Calculated properties

r2SCAN predicts that an O atom (bonded to 3 Ga; 2.58 Å from the defect) at interstitial H (charge -1; as H on metal; nearest metals Ga at 1.6 Å, Ga at 1.7 Å, Ga at 2.7 Å, Ga at 3.1 Å and Ga at 3.1 Å) in amorphous InGaO_x (In/Ga = 1/5) (remark: such values missed their lab check; a learned potential made the glass; usually not the lowest form at this charge) has a ¹⁷O NMR quadrupolar coupling parameter C_Q of 4.22 MHz and a η (EFG) of 0.52.
r²SCAN+rVV10 predicts that Sn(NMe2)4 adsorbed on hydroxylated monoclinic HfO2(001), with 7.6 bridging OH per nm² (coverage 0.95 per nm², intact) (remark: not checked against measurements; at best metastable, as a reacted form is lower in r2SCAN+rVV10) has an adsorbate binding energy E_b (more negative = stronger binding) of -2.14 eV.
r2SCAN predicts that a sulfur interstitial defect in platinum dialuminide (Fm-3m) (most stable site, S takes a site of Pt and pushes that atom out, S next to 8 Al, host Pt displaced off the lattice sites) (remark: rough, from a coarse k-mesh) has a relaxation volume of 10.6 Å3.
ωB97X-D3(BJ) predicts that the activated complex in the gas-phase protolytic reaction between SiHCl₃ and CH₃C(O)OH that yields SiCl₃OC(CH₃)(O) and H₂ (singlet path) has a forming-bond distance r(H–H) of 1.02 angstrom and a H-H Mayer bond order (forming bond) of 0.40.
RPBE + defect scattering theory predicts that a silicon vacancy defect neighboring an oxygen interstitial defect in diplatinum silicide (I4/mmm) (in a hole beside the vacant site) (remark: not checked against measurements) has a Tr(Δρ_0)/(3c) (c → 0) of 24.7 μΩ cm per at.%.
r²SCAN+rVV10 predicts that the removal of one surface atom as RhCl3(g) on initially bare Rh(100), after adsorbing 3.5 Cl per nm² (1.15 nm² cell) (remark: not checked against measurements; an upper bound; its electronic state is in doubt) has a removal energy of the most easily removed site found, with surface species providing any ligands of 8.54 eV.
binary-encounter-Bethe (BEB) theory on G0W0 levels//ωB97X-D3(BJ) predicts that gaseous SnCl3(NC4H8) (name: trichloro(pyrrolidino)tin) (remark: not checked against measurements) has a total electron ionization cross section at 70 eV of 26.4 Å², a total electron ionization cross section at 100 eV of 25.4 Å², a total electron ionization cross section at 200 eV of 19.7 Å², a total electron ionization cross section at 500 eV of 11.3 Å² and a total electron ionization cross section at 1000 eV of 6.82 Å².
r²SCAN with half a core hole gives an O atom (of a hydroxyl; neighbours In at 2.19 Å (which has 6 O), In at 2.23 Å (6 O), In at 2.40 Å (5 O); H at 0.980 Å; 0.98 Å from the defect) at interstitial H (charge +1; as a hydroxyl; nearest metals In at 2.6 Å, In at 2.6 Å, In at 2.9 Å, In at 3.2 Å and Ga at 3.4 Å) in amorphous InGaO_x (In/Ga = 2/1) (remark: such values missed their lab check; a learned potential made the glass) an O K-edge absorption onset shift relative to the same atom without the defect of 1.88 eV and a centre-of-gravity shift of the O K-edge absorption spectrum with respect to the same atom in the defect-free cell of 0.89 eV.
PBE0-D3(BJ)/SMD//B3LYP-D4 predicts that the aqueous cleavage of the Si-Si bond of SiH(SiH3)2-SiH3 (a cluster model of silicon) by HF (no further explicit waters, etchant at 1 mol/L, direct path with no adduct) (remark: this method missed its lab check) has an effective activation Gibbs energy at 25 °C (maximum rise above the lowest preceding minimum, reactants included) of 190.3 kJ/mol and a log10 of the Eyring rate constant per bond (s⁻¹) at 25 °C and 1 M etchant of -20.5.
LDA gives rock salt AlN with C on 4.17% of the anion sites and O on 4.17% of the anion sites (stress-free, Al48C2N44O2 cell) (remark: the same calculation in r2SCAN+rVV10 missed its lab check) an energy difference from the wurtzite phase, E − E_wurtzite of 186.7 meV per formula unit.
LAK on r²SCAN geometries predicts that In₂O₃ (cubic, Ia-3) with 6.25% Bi occupancy of the In sublattice (1.9×10²¹ cm⁻³) (periodic array of neutral dopants, site beside 6 O, at the undoped r2SCAN lattice, site symmetry -3, no spin-orbit coupling) (remark: not checked against measurements; another form is close in energy, and other methods may prefer it; one dopant per cell can't show mixed charge states) has a number of free carriers each dopant contributes to the host bands of 0.00.
HSE06 predicts that a cobalt interstitial defect in 2H-molybdenum(IV) selenide has a Co–Se nearest-neighbour bond length for charge +1 of 2.28 angstrom, a Co–Se nearest-neighbour bond length for charge 0 of 2.27 angstrom and a Co–Se nearest-neighbour bond length for charge -1 of 2.30 angstrom.
ωB97M-V//ωB97X-D3(BJ) predicts that the homogeneous gas-phase protolytic reaction between Sn(CH₃O)₂Cl₂ and CH₃OH producing Sn(CH₃O)₃Cl and HCl has a 298 K reaction enthalpy of 57.8 kJ/mol, a reaction Gibbs free energy (T = 100 °C, p = 1 bar) of 64.1 kJ/mol, a reaction Gibbs free energy (T = 200 °C, p = 1 bar) of 66.1 kJ/mol, a reaction Gibbs free energy (T = 300 °C, p = 1 bar) of 68.0 kJ/mol and a reaction Gibbs free energy (T = 400 °C, p = 1 bar) of 69.9 kJ/mol.
r²SCAN with a full core hole gives an O atom (neighbours Ga at 1.91 Å (which has 5 O), In at 2.07 Å (5 O), In at 2.25 Å (6 O)) in a-InGaZnO (In:Ga:Zn = 10:1:1) (defect-free, quenched sample 6, 1 eV broadening, energy scale calibrated to ZnO's measured peak) (remark: such values missed their lab check; a learned potential made the glass) an O K-edge XANES onset energy at σ = 0.25 Mb of 531.49 eV, an O K-edge XAS centroid (528–548 eV) of 538.41 eV, an O K-edge XAS peak position (1st of 3 peaks) of 533.3 eV, an E_peak (O K-edge XAS, 2nd of 3 peaks) of 537.3 eV and an O K-edge XAS peak energy E_peak (3rd of 3) of 542.1 eV.
PBEsol gives a 5-atom Pt nanocluster on a single-layer 1T-PtSe₂ nanosheet (unreacted with the surface) (remark: the same calculation in r2SCAN+rVV10 missed its lab check; rests on an intact structure that is metastable against reacting with the surface) a relative energy of the upright or heaped isomer with respect to the flat-lying isomer of -0.63 eV.
HSE06 gives oxygen-site nitrogen neighboring oxygen-site chlorine in baddeleyite (zirconium(IV) oxide) (charge -1, spin 1/2, on the O site with 4 Zr at a mean 2.21 Å and the O site with 3 Zr at a mean 2.09 Å, about C1 symmetry, nucleus: Cl with 3 Zr at 2.42 to 2.63 Å, 2 O at 2.63 to 2.69 Å and 1 N at 2.70 Å, part of the defect, 2.42 Å from the atom with the most spin) a quadrupolar coupling constant C_Q of chlorine-35 of 10.7 MHz, a quadrupole asymmetry parameter of 0.75, a Voronoi spin population of the atom of 0.015 electrons, an atomic p spin population ρ_p (PAW sphere) of -0.003 electrons and a d contribution to the site's PAW-sphere spin magnetisation of 0.004 electrons.
LAK ΔSCF on r²SCAN geometries gives an In atom (neighbours O at 2.07, 2.14, 2.15, 2.15 and 2.19 Å; nearest metal Zn at 3.02 Å; 2.54 Å from the defect) at an O vacancy (charge +2; the missing O was bonded to 2 In and 1 Zn; nearest metals Zn at 2.1 Å, In at 2.5 Å, In at 2.5 Å, Zn at 2.6 Å and In at 3.4 Å) in amorphous InZnO_x (In/Zn = 5/1) (remark: not checked against measurements; a learned potential made the glass; without the cell's charged background, about 0.2 eV higher per unit of positive charge) an In 3d core-level binding energy shift relative to the In average in the defect-free film of -0.05 eV.
HSE06-D3(BJ)//r²SCAN+rVV10 gives the etch step (*Si)GeCl3 + Cl(g) → *Si• + GeCl4(g) (Cl• breaking the last Ge-Si back bond, from the Ge side; once the site has reacted with 2 Cl2) on (100)-(2×1) Si₀.₅Ge₀.₅ with one Cl on each dimer atom (at a site where one Ge atom starts bonded to Cl at 2.17, Cl at 2.17, Cl at 2.17, Si at 2.52 Å, 1.22 nm² cell) (remark: not checked against measurements; includes the strain of a crowded layer; its electronic state is in doubt; one random arrangement of the alloy) a product desorption energy of 0.42 eV.
r²SCAN+rVV10 gives a neutral As atom on C's site in H-covered diamond(001)-2×1 (1.01 nm² cell) (remark: a carrier lies partly on the slab's underside; its electronic state is in doubt) a Bader charge of the As atom (in the third atomic layer (between the dimer rows)) of 1.62 e, a Bader charge of the As atom (in the third atomic layer (under a dimer row)) of 1.70 e, a Bader charge of the As atom (in the fourth atomic layer (between the dimer rows)) of 1.65 e, a Bader charge of the As atom (in the fourth atomic layer (under a dimer row)) of 1.75 e, a q(As) from Bader partitioning, layer 6 of 1.71 e and a Bader charge of the As atom (in the ninth atomic layer) of 1.72 e.
harmonic transition-state theory on r²SCAN+rVV10//rev-vdW-DF2 predicts that RuOF₄* → RuF₄* + O* on Ru(0001) already carrying 7.9 × 10¹⁴ NH/cm² (1.02 nm² cell) (remark: the same calculation in rev-vdW-DF2 missed its lab check on clean surfaces' barriers; the layer rearranges into a higher form than its reference, and a lower one may exist; may be too fast, as any rise to the separated fragments isn't counted) has a log10 of the forward rate coefficient in s⁻¹ at 200 °C of 6.6, a log10 of the forward rate coefficient in s⁻¹ at 300 °C of 7.8, a log10 of the forward rate coefficient in s⁻¹ at 400 °C of 8.7 and a log10 of the reactive uptake coefficient at 300 °C, excluding site blocking by the layer of 0.0.
rev-vdW-DF2 predicts that an individual silver atom adsorbed on Si(111) whose outermost atoms are each terminated by one chlorine atom (remark: the same calculation in r2SCAN+rVV10 missed its lab check on metal adatoms) has an adatom adsorption energy E_ads (gas-phase atom as zero, negative if bound) of -0.779 eV.
rev-vdW-DF2 gives N₂ on Si-terminated NbSi₂(10-12) with 15.6 preadsorbed Si atoms per nm² (1.53 nm² cell) (remark: the surface itself rearranges; the layer rearranges into a lower form than its reference; an adsorbed state may be short-lived; the layer has a lower arrangement that the search missed; the layer is metastable) an intra-adsorbate N–N bond length of 1.10 angstrom.
transition-state theory on r²SCAN+rVV10 predicts that one H2 molecule in Y₂O₃ in the amorphous state (at one cell's bottleneck, in a ring of 3 Y and 3 O atoms, centred 1.68 Å from the nearest atom of the undisturbed glass, closest contact H to O 1.62 Å) (remark: not checked against measurements; a learned potential made the glass; bonds of the glass change; for the intact gas, which may also react with the glass; counted from a lower form of the glass; a lower path may be missing; uncertain by an order of magnitude or more; a real film may be far more permeable) has a common logarithm of that cell's permeation coefficient in mol/(m s Pa) for a dilute gas at 25 °C of -47.4, a common logarithm of that cell's permeation coefficient in mol/(m s Pa) for a dilute gas at 200 °C of -34.9 and a common logarithm of that cell's permeation coefficient in mol/(m s Pa) for a dilute gas at 400 °C of -28.6.
r²SCAN on HSE06 geometries gives antisite silicon on the hafnium sublattice neighboring silicon-site phosphorus in hafnium(IV) silicate (I4₁/amd) (charge 0, spin 1/2, about C1 symmetry, nucleus: O with 1 Si at 1.59 Å and 1 Hf at 2.07 Å, 2.33 Å from the atom with the most spin) an e²qQ/h for ¹⁷O of -2.62 MHz and a Voronoi spin population of the atom of 0.030 electrons.
PBEsol gives rutile-structured TiO₂ with Ti-site co-substitution of 2 Sc and 1 Mo per 16-f.u. supercell (lowest arrangement found, stress-free, space group Cm, the ideal rutile cell's axes a ≤ b) (remark: the same calculation in r2SCAN+rVV10 missed its lab check; the rutile cell can't hold a distortion that may lower it; functionals give different space groups; the cell is polar, so this may be a frozen ferroelectric's response; undoped rutile TiO2 comes out much too soft) a soft-mode wavenumber along a of 27 cm-1, a wavenumber of the soft transverse optical phonon polarised along b of 27 cm-1, a c-axis soft-mode frequency of 26 cm-1, a relative contribution of the soft mode to the lattice dielectric constant along a of 0.83, a soft-mode fraction of the ionic dielectric constant along b of 0.83 and a relative contribution of the soft mode to the lattice dielectric constant along c of 0.88.
PBE0-D3(BJ)//ωB97X-D3(BJ) gives the oxidative addition reaction PtCl₂(CO)₂ + HI → PtHCl₂I(CO)₂ in the gas phase (remark: the same calculation in ωB97M-V missed its lab check on transition metals' reaction enthalpies) a 298 K reaction enthalpy of 64.8 kJ/mol.
harmonic transition-state theory on rev-vdW-DF2 gives the reaction SiH2Cl2* → SiHCl2* + H* on Ru/Si-terminated CsCl-type RuSi(110) precovered with 14.4 Si per nm² (0.97 nm² cell) (remark: this method missed its lab check on clean surfaces' barriers) a log10 of the forward rate coefficient in s⁻¹ at 200 °C of 5.1, a log10 of the forward rate coefficient in s⁻¹ at 300 °C of 6.3, a log10 of the forward rate coefficient in s⁻¹ at 400 °C of 7.2 and a log10 of the reaction probability per gas-surface collision at 300 °C of -6.4.
r2SCAN predicts that C on Al's site next to C on Al's site in alpha-Al2O3 (R-3c) (charge +4, Ci symmetry, local vibrational mode: the 6th highest of 6, mostly of atoms other than the defect's C and C) has a fractional contribution to the mode's kinetic energy from the largest contributor of 4 oxygen atoms 1.32 Å from the defect's carbon of 0.17, a mode kinetic energy fraction on O at 1.32 Å from the defect C atom (2nd highest value among 4 such neighbors) of 0.17, a kinetic energy distribution (KED) fraction for the 3rd most contributing of 4 O atoms located 1.32 Å from the defect C of 0.17, an E_kin(atom)/E_kin(mode) for O at 1.32 Å from the defect C (rank 4 of 4 such atoms, largest share first) of 0.16, a fractional contribution to the mode's kinetic energy from the larger contributor of 2 oxygen atoms 1.26 Å from the defect's carbon of 0.14 and a proportion of the vibrational mode's kinetic energy carried by an O neighbour 1.26 Å away from the C of the defect (lesser share of 2 such neighbours) of 0.14.
harmonic transition-state theory on optB88-vdW//rev-vdW-DF2 predicts that the reaction Al(CH3)3* → Al(CH3)2* + CH3* on Al/Rh-terminated RhAl(110) precovered with 3.0 CH2CHCH2 per nm² (1.01 nm² cell) (remark: the same calculation in rev-vdW-DF2 missed its lab check on clean surfaces' barriers; the barrier may be too high, as the path starts above the reactants' lowest state; the saddle has no imaginary mode on a rigid slab; the layer rearranges into a higher form than its reference, and a lower one may exist) has a log10 of the forward rate coefficient in s⁻¹ at 200 °C of 6.1, a log10 of the forward rate coefficient in s⁻¹ at 300 °C of 7.3, a log10 of the forward rate coefficient in s⁻¹ at 400 °C of 8.2, a base-10 logarithm of the per-site reverse rate constant in s⁻¹ at 300 °C and unit coverages of 1.4 and a log10 of the reactive uptake coefficient at 300 °C, excluding site blocking by the layer of -2.6.
PBEsol ΔSCF on r²SCAN+rVV10 geometries gives a surface Ga atom (bonded to 3 O, and to Cl of the adsorbate; level with the adsorbate-free surface's top heavy atom; one of 2 alike) beside intact adsorbed HfCl4 on bare β-Ga2O3(010) (coverage 0.73 per nm²) (remark: its lab check passed, but had no case like this; the surface is metastable, as it has a lower form; at best metastable, as a reacted form is lower; a bond of the surface opens) a Ga 2p3/2 CLS relative to the substrate component of 0.71 eV.
HSE06 on r²SCAN+rVV10 geometries predicts that m-ZrO₂ (space group P21/c) with uncompensated oxygen vacancies at 1.56% of oxygen sites (clamped to the polar phase's (111) plane at 0% biaxial strain, in its own lowest orientation, Zr32O63 cell) (remark: not checked against measurements; the monoclinic phase is strongly distorted) has a ΔE vs. polar Pca21 film of 20.4 meV per formula unit.
ωB97M-V/SMD//B3LYP-D4 predicts that the aqueous cleavage of the Ge-O bond of Ge(GeH3)3-OH (a cluster model of germanium) by water (3 further explicit waters, in pure water, associative path) (remark: this method missed its lab check) has a ΔE_elec of the reactant complex vs. separated reactants of -36.4 kJ/mol, an electronic energy of TS1 (Ge–O bond formation and 2 H transfers) relative to the separated reactants of 62.3 kJ/mol, an electronic energy change on forming the intermediate adduct from the isolated reactants of 59.3 kJ/mol, an electronic energy of the second transition state (Ge–O bond breaking with 2 hydrogen transfers) with respect to the isolated reactants of 60.0 kJ/mol and a relative electronic energy of the product complex (separated reactants set to zero) of -36.3 kJ/mol.